Computed values

Calculations on P42/nmc tetragonal ZrO₂, La on 6.25% of cation sites, compensating O vacancies on 1.56% of O sites (Zr₃₀La₂O₆₃ SQS supercell, one configuration, matched to the polar phase's (001) plane at 0% biaxial strain, own lowest-energy orientation) with DFT-LDA (remark: the same calculation in r2SCAN+rVV10 missed its lab check) yield an energy relative to the polar Pca21 film of -4.2 meV per formula unit.
Calculations on an O atom (bonded to 2 In and 2 Zn; to 2 In and 3 Zn without the defect; 3.80 Å from the defect) at interstitial H (charge -1; as H on metal; nearest metals Zn at 1.7 Å, In at 1.9 Å, Zn at 2.9 Å, Zn at 3.3 Å and Zn at 3.4 Å) in amorphous In-Zn oxide (In:Zn = 1:1) with HSE06 on r²SCAN geometries (remark: such values missed their lab check; a learned potential made the glass; usually not the lowest form at this charge; includes a lasting rearrangement of the glass) yield a quadrupole coupling C_Q of ¹⁷O of 1.95 MHz.
Calculations on polar orthorhombic (Pca21) ZrO₂ with N on 3.12% of the anion sites and F on 3.12% of the anion sites (Zr₃₂O₆₀N₂F₂ supercell, zero stress) with r²SCAN+rVV10 yield a mean polar displacement of the anions from their fluorite sites of 0.283 Å.
With r²SCAN+rVV10 on rev-vdW-DF2 geometries, we obtain for an ordered monolayer of the aminosilane C16H37NSi (O-H* + R-SiMe2(NMe2) → O-SiMe2R* + HNMe2, R = dodecyl) on Si(111), with one OH on each top Si atom (remark: this kind of calculation missed its lab check; at one density or more, includes a rearrangement of the surface) a packing density with the lowest energy per molecule (out of 2.23, 2.61 and 3.13) of 2.61 molecules/nm².
With harmonic transition-state theory on r²SCAN+rVV10//rev-vdW-DF2, we obtain for decomposition of SiH₂I₂* to SiH₂I* + I* on Ru/Si-terminated RuSi(110) in the CsCl structure type, preloaded with 7.2 Cl/nm² (0.97 nm² of surface per periodic cell) (remark: the same calculation in rev-vdW-DF2 missed its lab check on clean surfaces' barriers; the layer rearranges into a higher form than its reference, and a lower one may exist; an adsorbed state may be short-lived; the surface itself rearranges; only an estimate, as no saddle converged) a log10 of the forward rate constant in s⁻¹ (200 °C) of 7.6, a log10 of the forward rate constant in s⁻¹ (300 °C) of 8.4 and a log10 of the forward rate constant in s⁻¹ (400 °C) of 8.9.
With r²SCAN ΔSCF on r²SCAN+rVV10 geometries, we obtain for a surface Hf atom (bonded to 5 O, and to C of the adsorbate; 0.8 Å below the adsorbate-free surface's top heavy atom) beside intact adsorbed AlMe3 on clean (001)-oriented monoclinic HfO₂ surface (areal coverage of 0.95 per square nanometer) (remark: its lab check passed, but had no case like this; the surface is metastable, as it has a lower form; its calibration, in a metal, may not carry over; at best metastable, as a reacted form is lower; less sure for a transition metal in a compound) a core-level Hf 4f7/2 binding energy (from the vacuum level of the adsorbate-free surface, calibrated to one measured line) of 22.22 eV.
Calculations on the band of the O-H stretch of weakly hydrogen-bonded OH bonded to Si (the higher in wavenumber of 2 such; 2 modes per cell) at the reacting site before the step O-H* + Ir(EtCp)(cod) → O-Ir(cod)* + EtCpH (cod = 1,5-cyclooctadiene) on α-cristobalite SiO2(101) with 4.9 single silanols per nm² (1.6 nm² cell) with DFT (PBEsol) yield a mean length of the stretching bonds of 0.979 Å.
With RPBE ΔSCF on r²SCAN+rVV10 geometries, we obtain for an I atom (bonded to 3 Cu of the surface; one of 3 alike) of reacted InI3 (split into In (on Cu) and 3 × I (on Cu)) on Cu(111) (clean surface) (areal coverage of 1.14 per square nanometer) (remark: not checked against measurements; other products may be lower) a core-level I 3d5/2 binding-energy shift (relative to I bonded to In in gaseous InI3, after adding the adsorbate-free surface's work function) of -2.15 eV.
Calculations on a Ga atom (bonded to 4 O; 4.00 Å from the defect) at interstitial H (charge -1; as H on metal; nearest metals In at 1.9 Å, In at 2.1 Å, Ga at 2.8 Å, In at 3.0 Å and Ga at 3.0 Å) in amorphous In-Ga-Zn oxide (In:Ga:Zn = 1:4:1) with LAK on r²SCAN geometries (remark: such values missed their lab check; a learned potential made the glass; usually not the lowest form at this charge) yield a quadrupole coupling C_Q of ⁷¹Ga of 14.6 MHz.
Calculations on an O atom (bonded to 2 In at 2.15 to 2.17 Å and 2 Hf at 2.22 to 2.33 Å; 4.5 Å from the defect's centre; 0.8 Å into the amorphous In3GaZn2O8 from the interface) at an O vacancy (charge +2; 0.1 Å into the amorphous HfO2 from the interface) in a stack of a-HfO₂-coated a-In₃GaZn₂O₈ with HSE06 ΔSCF (remark: atoms' shifts narrowly missed their lab check; one small model of the interface; includes a wider rearrangement of the stack; atoms move off their sites) yield a core-level O 1s binding-energy shift (relative to the mean line inside the amorphous In3GaZn2O8 without the defect) of 0.28 eV.
Calculations on solute La atoms in ZrN (space group Fm3̄m) (rich limits from the elemental reference phases or the onset of spontaneous vacancy formation, neglecting secondary compound phases) with PBEsol on r²SCAN geometries (remark: the same calculation in r2SCAN missed its lab check) yield an equilibrium activation energy of diffusion by Zr vacancies, from its most stable site (Zr-rich) of 7.27 eV and an equilibrium activation energy of diffusion by Zr vacancies, from its most stable site (N-rich) of 4.30 eV.
Calculations on polar o-HfO₂ with 12.5% of the cations replaced by Gd and 3.12% of the O sites left vacant as compensation (film orientation (001), +2% biaxial strain, single quasi-random Hf₂₈Gd₄O₆₂ supercell, lowest unconstrained path located for switching 32 formula units) with HSE06 on r²SCAN+rVV10 geometries (remark: not checked against measurements) yield a switching barrier of 34.8 meV per formula unit.
With r2SCAN meta-GGA, we obtain for the bound F–vacancy pair, with the vacancy on the O site, in RuO₂ (space group P4₂/mnm) (F coordinated by 3 Ru and 1 O) (remark: run without spin, though r2SCAN would give the crystal moments) a vibrational energy ħω of F in the fixed host (lowest of three modes) of 26 meV, a vibrational energy ħω of F in the fixed host (middle of three modes) of 51 meV and a vibrational energy ħω of F in the fixed host (highest of three modes) of 62 meV.
Calculations on the reaction OH* + NH3 → NH2* + H2O (surface group's replacement) on hydroxylated anatase TiO2(001), with 4.7 terminal OH per nm² (1.28 nm² cell) with transition-state theory on HSE06-D3(BJ)//r²SCAN+rVV10 (remark: not checked against measurements; a barrierless path may exist; the barrier may be largely the molecule's release from another site; the products lie above the transition state) yield a log10 of the rate constant of crossing the barrier in s⁻¹ (from the adsorbed state, 300 °C) of 2.1 and a log10 of the rate constant of crossing the barrier in s⁻¹ (from the adsorbed state, 400 °C) of 3.8.
Calculations on the second transition state in the aqueous oxidation of the Si-Ge bond of SiH2(OH)-GeH3 (a cluster model of SiGe) by H2O2 with F⁻ (3 further explicit waters, etchant at 1 mol/L, its parts already together, multistep oxidation; at this point: 2 H transfers) with ωB97M-V/SMD//B3LYP-D4 yield a Si-Ge Wiberg bond order (bond to the leaving group) of 0.91, an intrinsic atomic orbital charge on the central Si of 0.90 e and an intrinsic atomic orbital charge on the leaving Ge of 0.14 e.
Calculations on Ga on Bi's site in BiSbTe3 (space group P2/m) (an ordered alloy) with r²SCAN+rVV10 yield a unpaired electrons (charge 0) of 0.0.